First-principles data

(0001)-oriented β-Si3N4 with surface concentrations of 6.0 × 10¹⁴ NH2/cm² and 6.0 × 10¹⁴ NH/cm², Si atom (in a molecule with no bond to the surface; bonded to 2 H and 2 N) of intact adsorbed SiH2(NEt2)2, areal coverage of 0.67 per square nanometer | r2SCAN+rVV10 | length of the shortest silicon–hydrogen bond: 1.49 Å | Si-H bond length (max): 1.50 Å | length of the shortest silicon–nitrogen bond: 1.71 Å | Si-N bond length (max): 1.72 Å | z − z(top heavy atom of the adsorbate-free surface): 3.6 Å
surface-hydroxylated m-HfO2(-111) (2.3 OH_t and 2.3 OH_br per nm²), Si atom (bonded to 2 H, and to O and Hf of the surface) of intact adsorbed SiH2, areal coverage of 0.76 per square nanometer | r2SCAN+rVV10 | length of the shortest silicon–hydrogen bond: 1.50 Å | Si-H bond length (max): 1.51 Å | Si(adsorbate)-O(surface) bond distance: 1.81 Å | Si(adsorbate)-Hf(surface) bond distance: 2.79 Å | z − z(top heavy atom of the adsorbate-free surface): 0.8 Å